DFT results

crystal	space group	method	computed band-gap energy [eV]
C14H9CuNO5	P21, No. 4	HSE06	3.83
LiSScSe	R3m, No. 160	HSE06	2.11
Cu3O16P4V	Pm, No. 6	HSE06	0.61
Cs3Na2NpCl9	P-3m1	HSE06	2.58
CdGa4NiO8	R3m, No. 160	HSE06	2.52
Ca3NpPu2N6	C2/m	HSE06	0.97
CePuCl6	P-6	HSE06	3.29
C7H8FNO2S	P21/c	r2SCAN+rVV10	3.99
Ba2F9KNi2	R3m, No. 160	HSE06	6.38
Br3RbTl2	Immm, No. 71	HSE06	3.66
Cs2F12Mg3V	C2/m, No. 12	HSE06	3.43
Au2TlP	I-42d	HSE06	0.56